With ωB97M-V/SMD//B3LYP-D4, we obtain for the aqueous oxidation of the Si-H bond of an edge SiH-H group on an H-capped ten-atom silicon cage modelling the Si(100) face, by H2O2 with HCl (3 extra explicit H2O, preassociated etchant at 1 mol/L, concerted oxidation) (remark: this method missed its lab check; the change with temperature is unreliable; probably too high, as this functional overestimates saddles with a long O-O bond) a Gibbs free energy barrier at 80 °C (largest rise from the reactants or any preceding minimum) of 150.1 kJ mol⁻¹ and a log10 of the Eyring rate constant per bond (s⁻¹) at 80 °C and 1 M preassociated etchant of -9.3.

Calculations on aqueous V-O scission with HF as the etching species (VO(OH)2-OVO(OH)2 cluster for V2O5) (1 M etchant, 3 more waters treated explicitly, bond from the metal to the incoming group forms first) with ωB97M-V/SMD//B3LYP-D4 (remark: this method missed its lab check; the change with temperature is unreliable; the metal has fewer neighbors than in many solids, so may react far more easily than its film; the metal may hold too few waters; ωB97M-V's barriers on metals are below measured ones; forms with a further bridge, which can be much lower, were left out) yield a Gibbs free energy barrier at 80 °C (largest rise from the reactants or any preceding minimum) of 55.2 kJ mol⁻¹ and a log10 of the per-bond transition state theory rate in s⁻¹ at 80 °C in 1 M etchant of 4.7.

With ωB97M-V/SMD//B3LYP-D4, we obtain for aqueous Ga-N scission with HF as the etching species (GaCl2(H2O)-NHGa(OH)2(H2O) cluster for GaN) (1 M etchant, 3 more waters treated explicitly, bond from the metal to the incoming group forms first) (remark: this method missed its lab check; the change with temperature is unreliable; the metal has fewer neighbors than in many solids, so may react far more easily than its film; the metal may hold too few waters; ωB97M-V's barriers on metals are below measured ones; forms with a further bridge, which can be much lower, were left out) a Gibbs free energy barrier at 80 °C (largest rise from the reactants or any preceding minimum) of 57.8 kJ mol⁻¹ and a log10 of the per-bond transition state theory rate in s⁻¹ at 80 °C in 1 M etchant of 4.3.

With ωB97M-V/SMD//B3LYP-D4, we obtain for Si–O bond cleavage in Si(OSiH3)(OH)F-OSiH3 (a cluster model of SiO2) by H2F3⁻ in aqueous solution (3 additional explicit water molecules, 1 M etchant, associative mechanism) (remark: this method missed its lab check; the change with temperature is unreliable) a Gibbs free energy barrier at 80 °C (largest rise from the reactants or any preceding minimum) of 46.3 kJ mol⁻¹ and a log10 of the per-bond transition state theory rate in s⁻¹ at 80 °C in 1 M etchant of 6.0.

Calculations on the oxidation of SiH3-H at its Si-H bond by HF-containing aqueous H2O2 (3 extra explicit H2O, preassociated etchant at 1 mol/L, concerted oxidation) with ωB97M-V/SMD//B3LYP-D4 (remark: this method missed its lab check; the change with temperature is unreliable) yield a Gibbs free energy barrier at 80 °C (largest rise from the reactants or any preceding minimum) of 147.7 kJ mol⁻¹ and a log10 of the Eyring rate constant per bond (s⁻¹) at 80 °C and 1 M preassociated etchant of -9.0.

With ωB97M-V/SMD//B3LYP-D4, we obtain for aqueous Si-Ge scission with HF as the etching species (SiH2(GeH3)-GeH3 cluster for SiGe) (4 additional explicit water molecules, 1 M etchant, associative mechanism) (remark: this method missed its lab check; the change with temperature is unreliable; a structure keeps a stray imaginary mode; ωB97M-V's barriers for Ge and SiGe are far above those from measured etch rates) a Gibbs free energy barrier at 80 °C (largest rise from the reactants or any preceding minimum) of 102.3 kJ mol⁻¹ and a log10 of the per-bond transition state theory rate in s⁻¹ at 80 °C in 1 M etchant of -2.3.

Calculations on Si-N cleavage by F⁻(aq) + NH4⁺(aq) in Si(NHSiH3)(NH2)2-NHSiH3 (SiN cluster model) (3 additional explicit water molecules, 1 M preassociated etchant, associative pathway) with ωB97M-V/SMD//B3LYP-D4 (remark: this method missed its lab check; the change with temperature is unreliable; probably overstates the barrier, as another protonated group would leave first; ωB97M-V's Si-N barriers are far below those from measured etch rates) yield an activation free energy at 80 °C (largest rise from the reactants or any earlier minimum, on or off the pathway) of 59.7 kJ mol⁻¹ and a log10 of the Eyring rate constant per bond (s⁻¹) at 80 °C and 1 M preassociated etchant of 4.0.

With ωB97M-V/SMD//B3LYP-D4, we obtain for the reaction GeH3-H + OH⁻ in water with N(CH3)4⁺, breaking the Ge-H bond (3 additional explicit water molecules, 1 M preassociated etchant, associative pathway) (remark: this method missed its lab check; the change with temperature is unreliable; rough, as its top isn't a saddle; ωB97M-V's barriers for Ge and SiGe are far above those from measured etch rates) a Gibbs free energy barrier at 80 °C (largest rise from the reactants or any preceding minimum) of 120.0 kJ mol⁻¹ and a log10 of the Eyring rate constant per bond (s⁻¹) at 80 °C and 1 M preassociated etchant of -4.9.

With ωB97M-V/SMD//B3LYP-D4, we obtain for the aqueous cleavage of the Si-O bond of SiF-O at a corner of the cage Si4O6, whose other corners bear H (a cluster model of SiO2) by F⁻ (3 additional explicit water molecules, 1 M etchant, associative mechanism) (remark: this method missed its lab check; the change with temperature is unreliable) a Gibbs free energy barrier at 80 °C (largest rise from the reactants or any preceding minimum) of 46.6 kJ mol⁻¹ and a log10 of the per-bond transition state theory rate in s⁻¹ at 80 °C in 1 M etchant of 6.0.

Calculations on the reaction of the SiCN model cluster Si(CH3)3-NHSiH3 with two molecules of HF in water that breaks the Si–N bond (3 additional explicit water molecules, 1 M preassociated etchant, associative pathway) with ωB97M-V/SMD//B3LYP-D4 (remark: this method missed its lab check; the change with temperature is unreliable; ωB97M-V's Si-N barriers are far below those from measured etch rates) yield a Gibbs free energy barrier at 80 °C (largest rise from the reactants or any preceding minimum) of 41.3 kJ mol⁻¹ and a log10 of the Eyring rate constant per bond (s⁻¹) at 80 °C and 1 M preassociated etchant of 6.8.